Computed values

compound, space group, system, functional, remark, result
amorphous SiO2 on amorphous InGaZnO4 (model 2), -, "O atom (bonded to 1 Ga at 2.05 Å, 2 Zn at 2.05 to 2.13 Å and 1 In at 2.09 Å; 2.9 Å from the defect's centre; 6.2 Å into the amorphous InGaZnO4 from the interface) at an O vacancy with added F (charge +1; 3.5 Å into the amorphous InGaZnO4 from the interface) in a stack", HSE06 ΔSCF, atoms' shifts narrowly missed their lab check; one small model of the interface, O 1s binding energy shift relative to the average inside the defect-free amorphous InGaZnO4 0.09 eV
amorphous HfO2/amorphous InGaZnO4 heterostructure, -, O atom (bonded to 1 H at 0.97 Å and 3 Hf at 2.21 to 2.41 Å; bonded to the added H; 2.9 Å into the amorphous HfO2 from the interface) at interstitial H (charge +1; 3.3 Å into the amorphous HfO2 from the interface) in a stack, r²SCAN ΔSCF on HSE06 geometries, atoms' shifts narrowly missed their lab check; one small model of the interface, O 1s binding energy shift relative to the average inside the defect-free amorphous HfO2 2.53 eV
amorphous indium gallium zinc oxide with an atomic ratio of In:Ga:Zn = 1:4:1, -, "O atom (neighbours Ga at 1.82 Å (which has 4 O), Ga at 1.88 Å (5 O), Zn at 2.06 Å (5 O)), defect-free, melt-quenched sample 8", r²SCAN ΔSCF, not checked against measurements; a learned potential made the glass, "EB(O 1s) − ⟨EB(O 1s, defect-free film)⟩ -0.24 eV"
monoclinic HfO2, P21/c, "Sc on Hf's site next to Y on Hf's site, charge 0, atom: O with 1 O at 1.49 Å, 1 Sc at 2.11 Å and 1 Hf at 2.21 Å, 2.1 Å from the defect", r²SCAN ΔSCF, such values missed their lab check, O 1s core-level shift relative to the same site in the perfect crystal 2.45 eV; O 1s core-level shift with respect to the site-averaged pristine bulk value 2.21 eV; initial-state O 1s binding-energy shift with respect to the corresponding site in the pristine crystal 2.42 eV; final-state contribution to the O 1s core-level shift relative to the same site in the perfect crystal 0.03 eV